{"compound": "reaction in water in which H₂O₂, acting with HF, oxidizes the Ge–Si bond of GeH₃-SiH₃ (a molecular model of SiGe)", "system": "3 more H2O in the explicit shell, preassociated etchant at 1 mol/L, alternative to the lowest route, oxidation in one elementary step", "method": "r²SCAN-D4/SMD//B3LYP-D4", "remark": "this method missed its lab check; ωB97M-V's barriers for Ge and SiGe are far above those from measured etch rates", "Δ‡G at 25 °C (greatest increase from the reactants or any preceding local minimum) [kJ/mol]": 83.3}
{"compound": "aq. H₂SO₅ oxidation of Ge(OH)₃-SiH₃ (Ge-Si bond, SiGe cluster model)", "system": "nonconcerted oxidation, 3 additional explicit H₂O, 1 M preformed etchant complex", "method": "LC-ωPBE-D3(BJ)/SMD//B3LYP-D4", "remark": "this method missed its lab check; ωB97M-V's barriers for Ge and SiGe are far above those from measured etch rates", "Δ‡G at 25 °C (greatest increase from the reactants or any preceding local minimum) [kJ/mol]": 81.1, "decadic logarithm of the Eyring–Polanyi rate per bond in s⁻¹ at 25 °C with the pre-formed etchant complex at 1 mol dm⁻³": -1.4}
{"compound": "oxidation of the silicon model compound Si(SiH₃)(OH)₂–H at the Si–H bond with ClO⁻ in water", "system": "3 more waters included explicitly, 1 mol dm⁻³ etchant, oxidation proceeds stepwise", "method": "PBE0-D3(BJ)/SMD//B3LYP-D4", "remark": "this method missed its lab check; only the oxidant's O transfer was searched, and its Cl transfer may be much faster", "Δ‡G at 25 °C (greatest increase from the reactants or any preceding local minimum) [kJ/mol]": 53.7, "log10 k (Eyring, per bond, k in s⁻¹, 25 °C, 1 M etchant)": 3.4}
{"compound": "Ge–O bond cleavage in Ge(OH)₃-OSiH₃ (a cluster model of SiGe oxide) by aqueous OH⁻", "system": "without additional explicit water molecules, etchant 1 mol L⁻¹, associative route", "method": "ωB97M-V/SMD//B3LYP-D4", "remark": "this method missed its lab check; with so few waters the barrier may be far off", "Δ‡G at 25 °C (greatest increase from the reactants or any preceding local minimum) [kJ/mol]": 41.9, "log10 k (Eyring, per bond, k in s⁻¹, 25 °C, 1 M etchant)": 5.5}
{"compound": "the aqueous cleavage of the Si-N bond of SiF3-NHSiH3 (a cluster model of silicon nitride) by OH⁻", "system": "4 further explicit waters, etchant at 1 mol/L, associative path", "method": "PBE0-D3(BJ)/SMD//B3LYP-D4", "remark": "this method missed its lab check; ωB97M-V's Si-N barriers are far below those from measured etch rates", "Δ‡G at 25 °C (greatest increase from the reactants or any preceding local minimum) [kJ/mol]": 50.1, "log10 k (Eyring, per bond, k in s⁻¹, 25 °C, 1 M etchant)": 4.0}
{"compound": "aqueous cleavage of the Si-O bond of Si(CH3)2-O in the ring Si(CH3)2O(SiH2O) (a cluster model of a low-k organosilicate) by water (helped by H3PO4)", "system": "3 additional explicit H₂O, etchant at 1 mol L⁻¹, associative reaction path", "method": "PBE0-D3(BJ)/SMD//B3LYP-D4", "remark": "this method missed its lab check", "Δ‡G at 25 °C (greatest increase from the reactants or any preceding local minimum) [kJ/mol]": 44.1, "log10 k (Eyring, per bond, k in s⁻¹, 25 °C, 1 M etchant)": 5.1}
{"compound": "aqueous Ge(SiH₃)₃-OH + HF reaction (Ge–O cleavage, SiGe cluster model)", "system": "3 extra explicit H2O, [etchant] = 1 M, direct route, no adduct", "method": "PBE0-D3(BJ)/SMD//B3LYP-D4", "remark": "this method missed its lab check", "Δ‡G at 25 °C (greatest increase from the reactants or any preceding local minimum) [kJ/mol]": 68.5, "log10 k (Eyring, per bond, k in s⁻¹, 25 °C, 1 M etchant)": 0.8}
{"compound": "HF-mediated Si–N bond cleavage in the Si(OH)₃-NH₂ cluster model of SiN_x in water", "system": "6 additional explicit H₂O, etchant at 1 mol L⁻¹, associative reaction path", "method": "r²SCAN-D4/SMD//B3LYP-D4", "remark": "this method missed its lab check; ωB97M-V's Si-N barriers are far below those from measured etch rates", "Δ‡G at 25 °C (greatest increase from the reactants or any preceding local minimum) [kJ/mol]": 31.2, "log10 k (Eyring, per bond, k in s⁻¹, 25 °C, 1 M etchant)": 7.3}
{"compound": "the aqueous cleavage of the Ge-Si bond of GeH2(SiH3)-SiH3 (a cluster model of SiGe) by F⁻", "system": "6 further explicit waters, etchant at 1 mol/L, direct path with no adduct", "method": "LC-ωPBE-D3(BJ)/SMD//B3LYP-D4", "remark": "this method missed its lab check; rough, as its top isn't a saddle; ωB97M-V's barriers for Ge and SiGe are far above those from measured etch rates", "Δ‡G at 25 °C (greatest increase from the reactants or any preceding local minimum) [kJ/mol]": 177.8, "log10 k (Eyring, per bond, k in s⁻¹, 25 °C, 1 M etchant)": -18.4}
{"compound": "the aqueous oxidation of the Si-Si bond of SiH2(SiH3)-SiH3 (a cluster model of silicon) by H2O2", "system": "4 further explicit waters, etchant at 1 mol/L, an alternative to the lowest path found, multistep oxidation", "method": "LC-ωPBE-D3(BJ)/SMD//B3LYP-D4", "remark": "this method missed its lab check; a structure keeps a stray imaginary mode", "Δ‡G at 25 °C (greatest increase from the reactants or any preceding local minimum) [kJ/mol]": 147.7}
{"compound": "Si-Ge bond breaking by OH⁻(aq) in SiGe modeled as a Si(SiH₃)₂(OH)-GeH₃ cluster", "system": "3 additional explicit H₂O, etchant at 1 mol L⁻¹, associative reaction path", "method": "PBE0-D3(BJ)/SMD//B3LYP-D4", "remark": "this method missed its lab check; ωB97M-V's barriers for Ge and SiGe are far above those from measured etch rates", "Δ‡G at 25 °C (greatest increase from the reactants or any preceding local minimum) [kJ/mol]": 56.1, "log10 k (Eyring, per bond, k in s⁻¹, 25 °C, 1 M etchant)": 3.0}
{"compound": "aqueous-phase Si–F hydrolysis of Si(OH)₃-F by H2O", "system": "associative pathway in pure water, 2 extra explicit H2O", "method": "LC-ωPBE-D3(BJ)/SMD//B3LYP-D4", "remark": "this method missed its lab check", "Δ‡G at 25 °C (greatest increase from the reactants or any preceding local minimum) [kJ/mol]": 78.7, "common logarithm of the transition-state theory (TST) rate per bond per second in pure water at 25 °C": -1.0}
{"compound": "Si–Si bond oxidation by ClO⁻ in water at a Si(OH)F-Si edge site of the H-capped Si10 cage cluster modeling Si(100)", "system": "3 more waters included explicitly, 1 mol dm⁻³ etchant, oxidation proceeds stepwise", "method": "LC-ωPBE-D3(BJ)/SMD//B3LYP-D4", "remark": "this method missed its lab check; rough, as its top isn't a saddle; only the oxidant's O transfer was searched, and its Cl transfer may be much faster", "Δ‡G at 25 °C (greatest increase from the reactants or any preceding local minimum) [kJ/mol]": 38.2, "log10 k (Eyring, per bond, k in s⁻¹, 25 °C, 1 M etchant)": 6.1}
{"compound": "aqueous Hf(OH)₃-OHf(OH)₃ + H₃PO₄ reaction (Hf–O cleavage, HfO₂ cluster model)", "system": "explicit solvation by 4 further H2O, 1 mol dm⁻³ etchant, mechanism in which the metal first coordinates the new ligand", "method": "ωB97M-V/SMD//B3LYP-D4", "remark": "this method missed its lab check; the metal has fewer neighbors than in many solids, so may react far more easily than its film; the metal may hold too few waters; ωB97M-V's barriers on metals are below measured ones; forms with a further bridge, which can be much lower, were left out", "Δ‡G at 25 °C (greatest increase from the reactants or any preceding local minimum) [kJ/mol]": 51.4, "log10 k (Eyring, per bond, k in s⁻¹, 25 °C, 1 M etchant)": 3.8}
{"compound": "the aqueous cleavage of the Si-Ge bond of SiF3-Ge(SiH3)3 (a cluster model of SiGe) by OH⁻", "system": "3 further explicit waters, etchant at 1 mol/L, an alternative to the lowest path found, associative path", "method": "ωB97M-V/SMD//B3LYP-D4", "remark": "this method missed its lab check; rough, as a constrained structure stands in for a saddle; ωB97M-V's barriers for Ge and SiGe are far above those from measured etch rates", "Δ‡G at 25 °C (greatest increase from the reactants or any preceding local minimum) [kJ/mol]": 39.1}
{"compound": "the aqueous cleavage of the Zn-O bond of Zn(OH)(H2O)2-OZn(OH)(H2O)2 (a cluster model of an oxide of In, Ga, Zn or Sn, such as IGZO or ITO) by H2SO4", "system": "3 further explicit waters, etchant at 1 mol/L, its parts already together, a path on which the metal first binds the new group", "method": "LC-ωPBE-D3(BJ)/SMD//B3LYP-D4", "remark": "this method missed its lab check; the metal has fewer neighbors than in many solids, so may react far more easily than its film; the metal may hold too few waters; ωB97M-V's barriers on metals are below measured ones; forms with a further bridge, which can be much lower, were left out", "Δ‡G at 25 °C (greatest increase from the reactants or any preceding local minimum) [kJ/mol]": 29.4, "decadic logarithm of the Eyring–Polanyi rate per bond in s⁻¹ at 25 °C with the pre-formed etchant complex at 1 mol dm⁻³": 7.6}